Simulation summary

crystal & space group & system & method & remark & result \\
\hline
SnGe$_{2}$F$_{8}$ & P2$_{1}$/c, #14 & - & r2SCAN+rVV10 & - & E$_{form}$ -2.44 eV atom⁻¹ \\
Co$_{4}$Pt$_{20}$SiP$_{3}$ & P4/mmm, #123 & - & r2SCAN & - & theoretical density 16.93 g/cm^3; decomposition energy ΔE$_{d}$ (compound minus competing phases) 6 meV/atom; cohesive energy 5.59 eV atom⁻¹; D(E$_{F}$) 0.49 per eV per atom \\
ZrZnSb2 & Pmmn & - & r2SCAN & - & net spin moment 0.00 μ_B/atom \\
Fe$_{3}$Sn$_{4}$ & C2/m, #12 & (20$\bar{1}$) face & r2SCAN & on (20−1), C next to Fe, O to Sn & CO$_{2}$ dissociation barrier relative to the adsorbed molecule at the r2SCAN level 1.53 eV; DFT-r2SCAN reaction barrier for CO$_{2}$ dissociation starting from the free molecule and clean surface 1.45 eV; CO$_{2}$ dissociation TS energy (r2SCAN) 1.45 eV \\
Ni$_{3}$GaTe$_{2}$ & P6$_{3}$/mmc, #194 & (0001) face & learned potential, on a structure that it relaxed and DFT didn't & - & ML-potential ΔE$_{ads}$(COOH) on the ML-relaxed, not DFT-relaxed, structure -0.32 eV; ML-potential ΔE$_{ads}$(HCOO) on the ML-relaxed, not DFT-relaxed, structure -0.98 eV; MLIP adsorption energy difference (COOH minus HCOO) on an MLIP-relaxed structure without DFT relaxation 0.66 eV \\
BaAg2O4 & I41/a & (001) surface & r2SCAN & - & surface formation energy 1.09 J m⁻² \\
L21 Fe$_{2}$TiSi & - & elements: metals & r2SCAN+rVV10 & - & minimum anti-site pair energy 2.06 eV \\
Sr$_{4}$Sb$_{2}$O & I$\bar{4}$2d, #122 & H$_{\mathrm{i}}$ center & the study of a defect (r2SCAN, against HSE06's band edges) & - & defect formation enthalpy at mid-gap E$_{F}$ under the growth conditions most favourable to the defect 1.19 eV \\
Ti$_{2}$Ni$_{5}$Pd & P3m1, #156 & - & r2SCAN & - & shear modulus μ 100 GPa; E-modulus 259 GPa \\
La3Mg2Si3 & P63/mcm & - & r2SCAN+rVV10 & - & E$_{form}$ -0.52 eV atom⁻¹ \\
BaSiC$_{3}$ & P6$_{3}$/mmc, #194 & (0001) face & r2SCAN & - & surface formation energy 0.42 J m⁻² \\
TiCuSi & P4/nmm, #129 & - & LDA & - & shear modulus μ 92 GPa; E-modulus 235 GPa \\
TiNi$_{15}$Cu$_{14}$H$_{16}$ & P4, #75 & - & r2SCAN & - & theoretical density 8.33 g/cm^3; decomposition energy ΔE$_{d}$ (compound minus competing phases) 21 meV/atom; cohesive energy 3.65 eV atom⁻¹; D(E$_{F}$) 0.30 per eV per atom \\
Sr$_{7}$Al$_{4}$O$_{12}$Te & P4/mmm, #123 & - & HSE06 & - & calculated E$_{g}$^dir 1.72 eV \\
Na2Ag5CuO8 & P-4m2 & - & r2SCAN & - & bulk modulus 139 GPa \\
Nb$_{3}$MnSb$_{2}$ & P2$_{1}$/m, #11 & - & r2SCAN & - & theoretical density 8.15 g/cm^3; cohesive energy 4.82 eV atom⁻¹; D(E$_{F}$) 0.525 per eV per atom \\
Cu$_{2}$MgSnTe$_{4}$ & I$\bar{4}$, #82 & - & HSE06 & - & calculated VBM–CBM gap 0.71 eV \\
NaInSnO$_{4}$ & Pmc2$_{1}$, #26 & - & r2SCAN & - & shear modulus μ 64 GPa; E-modulus 165 GPa \\
Cu$_{3}$Ti$_{3}$O$_{8}$ & R$\bar{3}$m, #166 & - & r2SCAN & the magnetic order is undecided & largest atomic magnetic moment 0.25 μB; net magnetization 0.07 T; absolute spin polarisation at the Fermi level 100 %; magnetic energy difference ΔE = E$_{other}$ − E$_{FM}$ (lowest-energy other order) 1 meV per magnetic atom \\
PdBi2 & Pnnm & - & r2SCAN & - & net spin moment 0.00 μ_B/atom \\
Pt$_{5}$Bi$_{2}$Sb$_{4}$ & P$\bar{3}$m1, #164 & (0001) face & r2SCAN+D4 & - & workfunction 3.99 eV \\
ZnVO$_{3}$F & C2/m, #12 & - & r2SCAN+rVV10 & - & mean atomic volume 11.4 Å3/atom \\
Ba$_{2}$ZnO$_{2}$F$_{2}$ & Cmce, #64 & - & HSE06 & - & calculated E$_{g}$^dir 3.06 eV; calculated band gap including spin-orbit coupling 3.06 eV \\
K$_{3}$AgMg$_{4}$(AsO$_{4}$)$_{2}$(PO$_{4}$)$_{2}$·4H$_{2}$O & P1, #1 & - & derived from HSE06, and from the study of self-trapping (r2SCAN, with the carrier's self-interaction removed), with any spin-orbit correction & - & calculated energy gap, corrected for any spin-orbit coupling, minus the depth of the self-trapped hole (STH) state measured from the VBM 2.07 eV \\